{"formula": "GaAs", "case": "substitutional Cl impurity at the As site, charge +1, spin 1/2, about C3v symmetry, nucleus: As with 4 Ga at 2.45 to 2.46 Å, 8.39 Å from the atom with the most spin, mean of 6 alike", "xc": "DD-PBE0 on HSE06 geometries", "remark": "this charge is never the stable one; the isotropic part lacks core polarization", "A_iso(⁷⁵As) [MHz]": 10.8, "⁷⁵As anisotropic HFCC (A∥ − A_iso)/2 [MHz]": 0.33}